Simulation summary

Compound, System, Functional, Remark, Result
amorphous ternary oxide containing gallium and zinc in a mole ratio of 5 to 1, "O atom (bonded to 2 Ga and 1 Zn; to 2 Ga and 2 Zn without the defect; 3.72 Å from the defect) at interstitial H (charge +1; as a hydroxyl; nearest metals Ga at 2.3 Å, Ga at 2.4 Å, Zn at 2.4 Å, Ga at 2.7 Å and Ga at 2.8 Å)", HSE06 on r2SCAN geometries, such values missed their lab check; a learned potential made the glass, NQCC C_Q for ¹⁷O -5.73 MHz
amorphous oxide with a metal composition of In:Ga:Zn = 3:1:2, "O atom (bonded to 1 In, 1 Ga and 2 Zn at 1.95 to 2.18 Å), pristine, quenched model 6", LAK on r2SCAN geometries, such values missed their lab check; a learned potential made the glass, NQCC C_Q for ¹⁷O 0.69 MHz
amorphous ternary oxide containing gallium and zinc in a mole ratio of 2 to 1, "O atom (bonded to 1 Ga and 2 Zn; 2.38 Å from the defect) at interstitial H (charge -1; as H on metal; nearest metals Ga at 1.6 Å, Ga at 2.1 Å, Ga at 2.9 Å, Zn at 3.1 Å and Zn at 3.2 Å)", DFT-r2SCAN, such values missed their lab check; a learned potential made the glass; usually not the lowest form at this charge; includes a lasting rearrangement of the glass, NQCC C_Q for ¹⁷O 5.42 MHz; EFG tensor asymmetry 0.82
amorphous oxide with a metal composition of In:Ga:Zn = 1:3:6, "O atom (bonded to 1 In, 1 Ga and 2 Zn; 2.89 Å from the defect) at an O vacancy (charge +2; the missing O was bonded to 1 Ga and 2 Zn; nearest metals Zn at 1.9 Å, Ga at 2.4 Å, Zn at 2.5 Å, Ga at 2.8 Å and Zn at 3.6 Å)", DFT-r2SCAN, such values missed their lab check; a learned potential made the glass, NQCC C_Q for ¹⁷O 4.57 MHz; EFG tensor asymmetry 0.27
amorphous oxide with a metal composition of In:Ga:Zn = 10:1:1, "O atom (bonded to 3 In and 1 Zn at 1.92 to 2.28 Å), pristine, quenched model 1", LAK on r2SCAN geometries, such values missed their lab check; a learned potential made the glass, NQCC C_Q for ¹⁷O -2.52 MHz
amorphous oxide with a metal composition of In:Ga:Zn = 1:1:4, "O atom (bonded to 1 In, 1 Ga and 1 Zn; 3.45 Å from the defect) at interstitial H (charge -1; as a hydroxyl; nearest metals Zn at 2.5 Å, Zn at 2.6 Å, In at 2.7 Å, In at 2.8 Å and Zn at 2.9 Å)", DFT-r2SCAN, "such values missed their lab check; a learned potential made the glass; it may ionize in a larger cell; metals trap two of the electrons, and in HSE06 such forms are almost never as stable as charge +1", NQCC C_Q for ¹⁷O -4.09 MHz; EFG tensor asymmetry 0.87
low-density amorphous InGaZnO₄ (5.24 g/cm³), "O atom (bonded to 2 Ga and 1 Zn; to 1 In, 1 Ga and 1 Zn without the defect; 3.00 Å from the defect) at interstitial H (charge -1; as a hydroxyl; nearest metals Zn at 2.6 Å, In at 2.7 Å, In at 2.7 Å, Ga at 3.0 Å and Ga at 3.3 Å)", LAK on r2SCAN geometries, "such values missed their lab check; a learned potential made the glass; metals trap two of the electrons, and in HSE06 such forms are almost never as stable as charge +1; includes a lasting rearrangement of the glass", NQCC C_Q for ¹⁷O 5.92 MHz
amorphous oxide with a metal composition of In:Ga:Zn = 5:1:6, "O atom (bonded to 1 In, 1 Ga and 2 Zn at 1.86 to 2.24 Å), pristine, quenched model 3", HSE06 on r2SCAN geometries, such values missed their lab check; a learned potential made the glass, NQCC C_Q for ¹⁷O -4.08 MHz
amorphous ternary oxide containing indium and zinc in a mole ratio of 5 to 1, "O atom (bonded to 4 In; 3.93 Å from the defect) at an O vacancy (charge 0; the missing O was bonded to 4 In; nearest metals In at 2.0 Å, In at 2.1 Å, In at 2.3 Å, In at 2.4 Å and In at 3.5 Å)", LAK on r2SCAN geometries, such values missed their lab check; a learned potential made the glass; it may ionize in a larger cell, NQCC C_Q for ¹⁷O 2.57 MHz
amorphous oxide with a metal composition of In:Ga:Zn = 2:1:3, "O atom (bonded to 2 In and 1 Zn; 3.09 Å from the defect) at interstitial H (charge -1; as H on metal; nearest metals Zn at 1.6 Å, Zn at 1.9 Å, Zn at 2.1 Å, Zn at 2.3 Å and Zn at 3.0 Å)", HSE06 on r2SCAN geometries, such values missed their lab check; a learned potential made the glass; usually not the lowest form at this charge, NQCC C_Q for ¹⁷O 4.42 MHz
amorphous ternary oxide containing indium and zinc in a mole ratio of 1 to 1, "O atom (bonded to 3 In; to 4 In without the defect; 2.74 Å from the defect) at an O vacancy holding two H (charge 0; as two H on metals; the missing O was bonded to 4 In; nearest metals In at 2.1 Å, In at 2.1 Å, In at 2.3 Å, In at 2.5 Å and In at 3.5 Å)", HSE06 on r2SCAN geometries, such values missed their lab check; a learned potential made the glass; includes a lasting rearrangement of the glass, NQCC C_Q for ¹⁷O 5.11 MHz
amorphous oxide with a metal composition of In:Ga:Zn = 4:2:3, "O atom (bonded to 3 In; 2.89 Å from the defect) at interstitial H (charge +1; as a hydroxyl; nearest metals Zn at 2.4 Å, In at 2.4 Å, In at 2.7 Å, In at 2.8 Å and In at 3.0 Å)", DFT-r2SCAN, such values missed their lab check; a learned potential made the glass, NQCC C_Q for ¹⁷O 3.91 MHz; EFG tensor asymmetry 0.85
amorphous ternary oxide containing gallium and zinc in a mole ratio of 1 to 1, "O atom (bonded to 1 Ga and 2 Zn; 2.67 Å from the defect) at interstitial H (charge -1; as H on metal; nearest metals Zn at 1.6 Å, Zn at 1.9 Å, Ga at 2.2 Å, Ga at 3.0 Å and Ga at 3.1 Å)", LAK on r2SCAN geometries, such values missed their lab check; a learned potential made the glass; usually not the lowest form at this charge, NQCC C_Q for ¹⁷O 5.19 MHz
amorphous In-Ga-Zn oxide (In:Ga:Zn = 3:2:1), "O atom (bonded to 1 In and 2 Ga at 1.85 to 2.16 Å), defect-free, quenched sample 2", HSE06 on r2SCAN geometries, such values missed their lab check; a learned potential made the glass, NQCC C_Q for ¹⁷O -4.84 MHz
amorphous oxide with a metal composition of In:Ga:Zn = 4:1:1, "O atom (neighbours In at 2.03 Å (which has 4 O), In at 2.14 Å (4 O), In at 2.17 Å (6 O); 2.0 Å from the defect) at an O vacancy (charge +2; the missing O was bonded to 4 In; nearest metals In at 2.2 Å, In at 2.2 Å, In at 2.7 Å, In at 3.4 Å and In at 3.7 Å)", LAK on r2SCAN geometries, such values missed their lab check; a learned potential made the glass; includes a lasting rearrangement of the glass, NQCC C_Q for ¹⁷O 5.90 MHz; EFG tensor asymmetry 0.09
amorphous ternary oxide containing indium and gallium in a mole ratio of 1 to 1, "O atom (bonded to 3 In and 1 Ga at 1.85 to 2.49 Å), pristine, quenched model 3", LAK on r2SCAN geometries, such values missed their lab check; a learned potential made the glass, NQCC C_Q for ¹⁷O -3.29 MHz
amorphous oxide with a metal composition of In:Ga:Zn = 2:1:1, "O atom (bonded to 2 In and 2 Zn; 3.79 Å from the defect) at an O vacancy holding one H (charge -1; as H on metal; the missing O was bonded to 2 In and 1 Ga; nearest metals Ga at 1.5 Å, In at 1.7 Å, In at 2.3 Å, Ga at 3.8 Å and In at 3.9 Å)", HSE06 on r2SCAN geometries, "such values missed their lab check; a learned potential made the glass; metals trap two of the electrons, and in HSE06 such forms are almost never as stable as charge +1", NQCC C_Q for ¹⁷O 4.51 MHz
amorphous In-Zn oxide (In:Zn = 1:3), "O atom (bonded to 2 In and 2 Zn at 2.01 to 2.15 Å), defect-free, quenched sample 4", HSE06 on r2SCAN geometries, such values missed their lab check; a learned potential made the glass, NQCC C_Q for ¹⁷O -1.65 MHz
amorphous In-Ga-Zn oxide (In:Ga:Zn = 2:2:1), "O atom (bonded to 1 In and 2 Ga; 3.40 Å from the defect) at interstitial H (charge -1; as H on metal; nearest metals In at 1.9 Å, In at 2.0 Å, In at 2.8 Å, In at 3.1 Å and In at 3.4 Å)", HSE06 on r2SCAN geometries, such values missed their lab check; a learned potential made the glass; usually not the lowest form at this charge, NQCC C_Q for ¹⁷O 5.14 MHz
amorphous ternary oxide containing indium and zinc in a mole ratio of 1 to 5, "O atom (bonded to 4 Zn; 2.38 Å from the defect) at interstitial H (charge -1; as H on metal; nearest metals Zn at 1.6 Å, Zn at 1.7 Å, Zn at 2.7 Å, Zn at 2.7 Å and Zn at 2.8 Å)", DFT-r2SCAN, such values missed their lab check; a learned potential made the glass; usually not the lowest form at this charge, NQCC C_Q for ¹⁷O -1.72 MHz; EFG tensor asymmetry 0.38
amorphous In-Ga-Zn oxide (In:Ga:Zn = 2:1:2), "O atom (bonded to 2 In and 1 Zn; 3.54 Å from the defect) at interstitial H (charge -1; as H on metal; nearest metals Zn at 1.8 Å, In at 1.8 Å, Zn at 3.0 Å, Ga at 3.0 Å and In at 3.0 Å)", DFT-r2SCAN, such values missed their lab check; a learned potential made the glass; usually not the lowest form at this charge; includes a lasting rearrangement of the glass, NQCC C_Q for ¹⁷O 5.97 MHz; EFG tensor asymmetry 0.13
a-Ga₂O₃, "O atom (bonded to 4 Ga; 2.92 Å from the defect) at an O vacancy holding two H (charge +2; as one H on metal and a hydroxyl; the missing O was bonded to 3 Ga; nearest metals Ga at 1.8 Å, Ga at 1.9 Å, Ga at 2.4 Å, Ga at 3.1 Å and Ga at 3.5 Å)", DFT-r2SCAN, such values missed their lab check; a learned potential made the glass, NQCC C_Q for ¹⁷O 2.66 MHz; EFG tensor asymmetry 0.16
amorphous ternary oxide containing indium and gallium in a mole ratio of 3 to 1, "O atom (bonded to 1 In and 2 Ga at 1.90 to 2.12 Å), pristine, quenched model 1", LAK on r2SCAN geometries, such values missed their lab check; a learned potential made the glass, NQCC C_Q for ¹⁷O 4.43 MHz
amorphous In-Ga-Zn oxide (In:Ga:Zn = 1:3:2), "O atom (bonded to 1 In, 2 Ga and 1 Zn; 2.87 Å from the defect) at an O vacancy holding one H (charge -1; as H on metal; the missing O was bonded to 3 Ga and 1 Zn; nearest metals Ga at 2.0 Å, Ga at 2.2 Å, Ga at 2.4 Å, Zn at 2.4 Å and Ga at 3.0 Å)", LAK on r2SCAN geometries, "such values missed their lab check; a learned potential made the glass; it may ionize in a larger cell; metals trap two of the electrons, and in HSE06 such forms are almost never as stable as charge +1; includes a lasting rearrangement of the glass", NQCC C_Q for ¹⁷O 3.10 MHz